At the PBEsol on HSE06 geometries level, Rh on the Zr site (Rh_{Zr}) in monoclinic O2Zr (charge -2, spin 1/2, about C1 symmetry, nucleus: Zr with 7 O at 1.98 to 2.27 Å, 3.26 Å from the atom with the most spin) (remark: hardly checked against measurements for such a metal; this charge is never the stable one; the isotropic part is numerically unsure by about 3 MHz; the isotropic part lacks core polarization) shows a ⁹¹Zr isotropic hyperfine coupling constant of 2.60 MHz.

At the HSE06 hybrid DFT level, Zr on Si's site next to interstitial Cu in alpha-quartz SiO2 (space group P3221) (charge +2, spin 1/2, about C1 symmetry, nucleus: Zr with 4 O at 1.88 to 2.06 Å, part of the defect, 3.0 Å from the atom with the most spin) (remark: hardly checked against measurements for such a metal; the isotropic part is numerically unsure by about 3 MHz; the isotropic part lacks core polarization) shows a ⁹¹Zr isotropic hyperfine coupling constant of 4.19 MHz.

At the r²SCAN on HSE06 geometries level, a complex of Al on the Hf site and La on the Hf site (Al_{Hf}–La_{Hf}) in HfO4Zr (space group Pc) (polar orthorhombic phase, Hf and Zr in alternate (001) planes, charge -1, spin 1/2, about C1 symmetry, nucleus: Zr with 7 O at 2.06 to 2.29 Å, 3.55 Å from the atom with the most spin) (remark: this charge is never the stable one; the isotropic part is numerically unsure by about 3 MHz; the isotropic part lacks core polarization; in a test radical the isotropic part was over 25% off the all-electron value) shows a ⁹¹Zr isotropic hyperfine coupling constant of 3.95 MHz.

According to DD-PBE0 on HSE06 geometries, Zr on Hf's site next to interstitial O in HfO2 (space group Pca21) (charge +1, spin 1/2, about C1 symmetry, nucleus: Zr with 8 O at 2.05 to 2.30 Å, part of the defect, 2.2 Å from the atom with the most spin) (remark: this charge is never the stable one; the isotropic part is numerically unsure by about 3 MHz; the electron may be partly the host's own; the isotropic part lacks core polarization) has a ⁹¹Zr isotropic hyperfine coupling constant of 5.01 MHz.